Calculated properties

When the reactant complex of the gas-phase protolysis NbBr5 + HN(CH3)2 → Nb(N(CH3)2)Br4 + HBr (singlet) is calculated with ωB97M-V//ωB97X-D3(BJ) (remark: not checked against measurements), the enthalpy change from the free reactants at 298 K is -117.2 kJ mol⁻¹.
We ran PW6B95-D3(BJ)//ωB97X-D3(BJ) on the reactant complex of the gas-phase oxidative addition Rh(Me-amd)(CO)2 + SiH2Cl2 → Rh(Me-amd)(SiH2Cl)Cl(CO)2 (singlet; Me-amd: N,N'-dimethylacetamidinate) (remark: not checked against measurements) and found that its enthalpy change from the free reactants at 298 K is -28.1 kJ mol⁻¹.
When the MoI4···CH3OH precursor complex on the gas-phase protolysis pathway to Mo(CH3O)I3 + HI (triplet) is calculated with PBE0-D3(BJ)//ωB97X-D3(BJ) (remark: not checked against measurements), the enthalpy change from the free reactants at 298 K is -55.0 kJ mol⁻¹.
We ran PBE0-D3(BJ)//ωB97X-D3(BJ) on the reactant complex of the gas-phase silylation Ru(Me-amd)2(CO)2 + SiH2Cl2 → Ru(Me-amd)(SiHCl2)(CO)2 + HMe-amd (singlet; HMe-amd: N,N'-dimethylacetamidine, Me-amd: N,N'-dimethylacetamidinate) (remark: not checked against measurements) and found that its enthalpy change from the free reactants at 298 K is -17.8 kJ mol⁻¹.
When the product complex of the gas-phase silylation IrCl3 + SiHCl3 → Ir(SiCl3)Cl2 + HCl (triplet) is calculated with r²SCAN-D4//ωB97X-D3(BJ) (remark: not checked against measurements; strong spin-orbit coupling is left out), the enthalpy change from the free reactants at 298 K is -103.0 kJ mol⁻¹.
We ran PBE0-D3(BJ)//ωB97X-D3(BJ) on the exit-channel complex of the gas-phase Sn(CH3)2Cl2 + Al(CH3)3 → Sn(CH3)3Cl + Al(CH3)2Cl ligand exchange (singlet) (remark: not checked against measurements) and found that its enthalpy change from the free reactants at 298 K is -128.7 kJ mol⁻¹.
We ran PBE0-D3(BJ)//ωB97X-D3(BJ) on the exit-channel complex of the gas-phase In(C2H5)2(CH3) + Zn(C2H5)2 → In(C2H5)3 + Zn(C2H5)(CH3) ligand exchange (singlet) (remark: not checked against measurements) and found that its enthalpy change from the free reactants at 298 K is -29.9 kJ mol⁻¹.
When the reactant complex of the gas-phase abstraction Rh(MeCp)(chd) + O → Rh(cyclo[C(CH2)CHCHCHCH])(chd) + OH (triplet; chd: 1,3-cyclohexadiene) is calculated with PW6B95-D3(BJ)//ωB97X-D3(BJ) (remark: not checked against measurements), the enthalpy change from the free reactants at 298 K is -181.4 kJ mol⁻¹.
We ran r²SCAN-D4//ωB97X-D3(BJ) on the reactant complex of the gas-phase abstraction Cu(Me-amd) + NH2 → Cu(CH3NC(CH2)NCH3) + NH3 (doublet; Me-amd: N,N'-dimethylacetamidinate) (remark: not checked against measurements) and found that its enthalpy change from the free reactants at 298 K is -270.9 kJ mol⁻¹.
We ran PW6B95-D3(BJ)//ωB97X-D3(BJ) on the reactant complex of the gas-phase ligand exchange Cu(P(CH3)3)(acac) + SiH3N(CH3)2 → Cu(N(CH3)2)(P(CH3)3) + SiH3OC(CH3)(CHC(CH3)(O)) (singlet; acac: acetylacetonate) (remark: not checked against measurements) and found that its enthalpy change from the free reactants at 298 K is -40.0 kJ mol⁻¹.
When the product complex for the gas-phase protonolysis reaction RhCl2I + HI → RhClI2 + HCl (triplet) is calculated with ωB97M-V//ωB97X-D3(BJ) (remark: not checked against measurements), the enthalpy change from the free reactants at 298 K is -80.1 kJ mol⁻¹.
When the Sn(OH)Cl···H2O precursor complex on the gas-phase protolysis pathway to Sn(OH)2 + HCl (singlet) is calculated with PBE0-D3(BJ)//ωB97X-D3(BJ) (remark: not checked against measurements), the enthalpy change from the free reactants at 298 K is -52.8 kJ mol⁻¹.
When an intermediate of the gas-phase ligand exchange Pt(CH3)2(cod) + SiH2Cl2 → PtH(CH3)(cod) + SiHCl2CH3 (singlet, whose only reacting bonds are the old Pt-C and the new Pt-H; cod: 1,5-cyclooctadiene) is calculated with PBE0-D3(BJ)//ωB97X-D3(BJ) (remark: not checked against measurements), the enthalpy change from the free reactants at 298 K is -22.2 kJ mol⁻¹.
We ran PW6B95-D3(BJ)//ωB97X-D3(BJ) on the reactant complex of the gas-phase abstraction Rh(MeCp)(chd) + Cl → Rh(cyclo[CH2CHCHCHCHCH])(MeCp) + HCl (doublet; chd: 1,3-cyclohexadiene) (remark: not checked against measurements) and found that its enthalpy change from the free reactants at 298 K is -179.0 kJ mol⁻¹.
When the exit-channel complex of the gas-phase GaF3 + SnCl4 → GaClF2 + SnCl3F ligand exchange (singlet) is calculated with r²SCAN-D4//ωB97X-D3(BJ) (remark: not checked against measurements), the enthalpy change from the free reactants at 298 K is -118.1 kJ mol⁻¹.
We ran PW6B95-D3(BJ)//ωB97X-D3(BJ) on the reactant complex (RC) for the ligand-exchange reaction GaHF2 + BH3 → GaH2F + BH2F in the gas phase (singlet) (remark: not checked against measurements) and found that its enthalpy change from the free reactants at 298 K is -108.2 kJ mol⁻¹.